gaseous GaF, name: gallium monofluoride
functional: PBE0-D3(BJ)//ωB97X-D3(BJ)
vertical ionization energy: 10.56 eV

N on O's site in amorphous Ga-Zn oxide (Ga:Zn = 2:1), at an O site originally bonded to Ga at 1.81 Å, Ga at 1.88 Å, Zn at 1.99 Å, Fermi level at the conduction band minimum, against ½N2 and ½O2
functional: r2SCAN
remark: a learned potential made the glass; not checked against measurements, and a related check on crystals missed; one site in one model
E^f (q = +1): 5.85 eV
E^f (q = -1): 3.77 eV

chlorine incorporated in place of oxygen in an amorphous In-Ga-O network (In-to-Ga ratio of 1 to 1), at an O site originally bonded to Ga at 1.98 Å, Ga at 2.04 Å, In at 2.16 Å, In at 2.54 Å, Fermi level at the conduction band minimum, against ½Cl2 and ½O2
functional: r2SCAN
remark: a learned potential made the glass; not checked against measurements; one site in one model; in a larger cell the conduction band may take its electrons
E^f (q = -1): 4.14 eV

gaseous CuI2⁺, triplet, cation of: copper diiodide
functional: ωB97X-D3(BJ)
remark: a ground state's spin is unsure
Hirshfeld charge on Cu: 0.36 e
Hirshfeld charge per I atom: 0.32 e
Hirshfeld atomic spin population of copper: 0.17
Hirshfeld spin density on each iodine atom: 0.92